With rev-vdW-DF2, we obtain for an ordered monolayer of the alkyne C6H10 (R-C≡CH → RCC* + ½ H2, R = butyl) on clean W(110) (surface density 4.04 molecules per nm², 2 in each cell) (remark: this kind of calculation missed its lab check; such changes were mostly too negative) a work function change upon coating of -1.05 eV. With r²SCAN+rVV10, we obtain for a free-standing (110) film of 8 cation layers cut from monoclinic (P21/c) HfO2 (with 5 H2O taken up on each face per 38 Å² cell) (remark: not checked against measurements) an ECN of cation layer 1 from each surface, averaged over the two sides of 6.7, an ECN of cation layer 2 from each surface, averaged over the two sides of 6.8, an ECN of cation layer 3 from each surface, averaged over the two sides of 6.8 and an ECN of cation layer 4 from each surface, averaged over the two sides of 6.8. With PBEsol on rescaled r²SCAN geometries, we obtain for F bound to the Mo vacancy in Mo3Si (trimolybdenum silicide) (Pm-3n, #223) (F with 3 Mo and 3 Si neighbors, incl. Mo vacancy formation, μ_F from HF with H2 as product, μ_Mo from pure Mo) (remark: not checked against measurements) a dissolution energy neglecting zero-point vibrations of 3.90 eV and a ΔE_sol (with r2SCAN ZPE correction) of 3.84 eV. With PBEsol on HSE06 geometries, we obtain for a defect pair of Al substituting for Ga and an interstitial F atom in InGaZnO4 (IGZO) (P2/m, #10) (Ga and Zn ordered in rows, charge 0, spin 1/2, about C1 symmetry, nucleus: O with 1 Ga at 1.87 Å and 2 Zn at 1.99 to 2.01 Å, 2.34 Å from the atom with the most spin) an a_iso(¹⁷O) of -35.1 MHz, an A_dip(¹⁷O) (A∥ = A_iso + 2A_dip) of -38.4 MHz, a nuclear quadrupole coupling constant of ¹⁷O of 3.71 MHz and a N↑ − N↓ in the atom's Voronoi cell of 0.240 electrons. With ωB97M-V with measured sublimation enthalpies and rev-vdW-DF2's formation energy of the solid, we obtain for the reaction 1/2 [NiCl2]2(g) + 5/4 Si2H6(g) → NiSi2(s) + 1/2 SiCl4(g) + 15/4 H2(g) (remark: this method missed its lab check) a reaction enthalpy at 298 K of -3.76 eV. With BEEF-vdW on rev-vdW-DF2 geometries, we obtain for an ordered monolayer of the carboxylic acid C12H22O2 (R-COOH → RCOO* + ½ H2, R = undec-10-enyl) on clean Cu(111) (surface density 5.21 molecules per nm², 2 in each cell) (remark: this kind of calculation missed its lab check; such changes were mostly too negative) a work function change upon coating of -0.48 eV. With ωB97X-D3(BJ), we obtain for the transition state of the gas-phase silylation Ir(Me-amd)(CO)2 + SiH4 → Ir(SiH3)(CO)2 + HMe-amd (singlet path, step 2 of 2; HMe-amd: N,N'-dimethylacetamidine, Me-amd: N,N'-dimethylacetamidinate) an unsigned imaginary frequency νi of 700 1/cm, a length of the extra iridium-hydrogen bond connecting the two reaction partners of 1.72 Å, a Mayer bond order of the additional Ir–H bond between the two reactants of 0.47 and a q_Hirshfeld (first reactant fragment) of 0.04 e. Calculations on La1 Ni4 Si1 (Cmmm, #65) (geometry optimized at the r²SCAN level, axis convention c < a < b) with LAK + Boltzmann transport with a constant mean free path (remark: not checked against measurements) yield a [ρ(B) − ρ(0)]/ρ(0) (orbital, B ⊥ J, mean of three axes, Bλ = 100 T nm) of 1.7 %, a [ρ(B) − ρ(0)]/ρ(0) (orbital, B ⊥ J, mean of three axes, Bλ = 1000 T nm) of 42 %, an orbital LMR at B × MFP = 100 T nm (mean of three axes) of 1.0 % and an orbital LMR at B × MFP = 1000 T nm (mean of three axes) of 25 %.